Simulation summary

DFT-HSE06 run on SrAuBi (110) surface (F4̄3m), thickness t = 12.5 Å finished: ionization energy = 3.74 eV
DFT-r2SCAN run on BaAu₁₂ (C2/m), In_Au center (site 2 of 3), 1 of 24 replaced finished: density of states within about 0.4 eV of the Fermi level = 0.259 states/eV per atom
PET-OMAD-S (machine-learned potential) run on In₇P₅As₂ (I4̄m2), Ge_In center (site 2 of 4), 1 of 14 replaced finished: substitution energy = 0.67 eV
HSEsol run on MgAg₈Sn₂ (110) surface (C2/m), thickness t = 7.9 Å finished: work function = 4.24 eV
r²SCAN+D3(BJ)-ATM run on KMgTlSiTe4 (I222), Se substituting for Te, 1 in 16 (remark: doubtful: it includes the strain energy of another functional's geometry) finished: substitution energy = -0.55 eV
DFT-PBEsol run on CaCoF4 (I41/a), (001) surface, 10.9 Å film finished: largest spin moment on one atom = 2.547 μB
r²SCAN+rVV10 run on half-Heusler TiNiGe finished: formation energy = -0.76 eV/atom
DFT-r2SCAN run on TaTi₃Si₂Ge₂ (Pmm2), neutral Ta_Ge center (site 1 of 2), relative to the pure elements, supercell of 32 atoms finished: formation energy = 0.89 eV
DFT-HSE06 run on MgPd₆Ga₈, film, in (101̄1) orientation,, film thickness ~12 Å, plane indexed on the ordered lattice, Al replacing the outermost Ga atoms finished: calculated band gap = 0.00 eV
DFT-r2SCAN run on Ca₃Pt₆PdB₂ (C2/m), neutral V_Pt center (12-fold site), relative to the pure elements, supercell of 36 atoms finished: formation energy = 2.40 eV
DFT-r2SCAN run on Ca₂BiF (001) surface (P2₁/c), thickness t = 6.9 Å finished: electron affinity = 2.19 eV
DFT-PBEsol run on InCr₄CoSe₈ (I4̄m2), Br_Se center (next to 3 Cr and 1 In), 1 of 16 replaced finished: density of states within about 0.4 eV of the Fermi level = 0.446 states/eV per atom, spin polarisation near the Fermi level = 76.27 %, net spin moment of the cell = 20.43 μB, largest spin moment on one atom = 2.996 μB
DFT-r2SCAN run on Nb₂MnSi₂ (P4/mbm) (remark: not the ground state) finished: formation energy = -0.62 eV/atom
HSEsol run on ordered HfS₀.₂Se₁.₈ (Cm), 2D form, 1-layer slab finished: ionization energy = 6.21 eV
DFT-r2SCAN run on CaMg₂Y₃ (P4/mmm) finished: calculated band gap = 0.00 eV
DFT-r2SCAN run on BaCaCuBiO₅ (P4mm), neutral Ca_Ba center, calculated in a cell of 36 atoms finished: density of states within about 0.4 eV of the Fermi level = 0.210 states/eV per atom, net spin moment of the cell = 0.000 μB, largest spin moment on one atom = 0.000 μB
r²SCAN+D3(BJ) run on NaBaTa₂O₆ (Cmmm), neutral Na_Ta center, relative to the pure elements, supercell of 30 atoms (remark: doubtful: it includes the strain energy of another functional's geometry) finished: formation energy = 4.08 eV
DFT-r2SCAN run on CsAgBiCl₆ (100) surface (C2), thickness t = 3.6 Å finished: surface energy = 0.17 J/m2
DFT-r2SCAN run on ordered HfPtS₁.₅Se₂.₅ (P3m1) finished: calculated widest gap near the Fermi level = 0.456 eV, calculated gap between filled and empty levels = 0.456 eV
r²SCAN+rVV10 run on Li₂CrO₂F (P3̄m1), Hg_Li center, 1 of 8 replaced (remark: not the ground state) finished: calculated widest gap near the Fermi level = 0.994 eV, calculated gap between filled and empty levels = 0.424 eV
DFT-PBEsol run on K₂CaSn₂S₄ (C2/m), neutral Caᵢ center, relative to the pure elements, supercell of 27 atoms finished: formation energy = -1.22 eV
HISS run on LaScO3 (P21/m), neutral La vacancy, 30-atom cell finished: calculated gap between filled and empty levels = 2.902 eV, net spin moment of the cell = 3 μB, largest spin moment on one atom = 0.851 μB
DFT-r2SCAN run on ordered Ga₀.₇₅Al₀.₂₅As₀.₈₇₅Sb₀.₁₂₅ (Pmm2), neutral V_Ga center (site 3 of 3), relative to the pure elements, supercell of 32 atoms finished: formation energy = 3.33 eV
DFT-r2SCAN run on Hf2SnGeO8 (P2/m), neutral O vacancy (next to 1 Ge and 2 Hf), 24-atom cell finished: mean outward shift of the defect site's first shell of neighbours = -0.015 Å, largest shift of a host atom = 0.253 Å